Calculated properties

compound, space group, case, theory, remark, result
Nb2Ta3CN4, P-6m2, -, PET-OMat-S (machine-learned potential), -, formation enthalpy -1.02 eV per atom
BaCa2O3, Immm, -, AM05, doubtful, CBM effective mass 0.50 m₀
palmierite-type Nb2Ba3O8, -, "-3% biaxial strain parallel to (10-10), zero out-of-plane strain", HSE06, -, calculated minimum direct band gap 6.452 eV
Sn2Li4Se3STe2, P1, -, r2SCAN, -, hole effective mass (harmonic mean over directions) 0.699 m₀; shear modulus (VRH average) 12.20 GPa; Young's modulus (Voigt–Reuss–Hill average) 31.69 GPa; νH 0.298; longitudinal sound velocity vl (polycrystalline) 3.261 km s⁻¹
Sn2ZrTe6, P-31m, -, optB88-vdW, -, density of electronic states g(E) within roughly 0.2 eV on either side of the Fermi level 0.928 states/eV per atom
V3TaHf2N6, R32, -, HSE06, -, density of electronic states g(E) within roughly 0.4 eV on either side of the Fermi level 0.317 states/eV per atom
rhombohedral BiFeO3, R3c, +2% biaxial strain in the (10-10) plane, PBEsol+DMFT, -, calculated bandgap energy 2.98 eV
PbB2SO2F2, Cm, -, r2SCAN+rVV10, doubtful: the cell and its end members may not have kept one structure, ΔE_mix vs. P31m PbB2O3F2 and P31m PbB2S3F2 42.79 meV atom⁻¹
VCu3S3Se, R3m, -, r2SCAN, -, CBM effective mass 1.75 m₀
PtYAs, P-6m2, -, PBEsol, -, ΘD (elastic) 267.6 K
GaAl2P3, R3, -, PBEsol, -, formation enthalpy -0.52 eV per atom
AlScBi2O6, R3, -, PBEsol, doubtful, hole effective mass (harmonic mean over directions) 1.966 m₀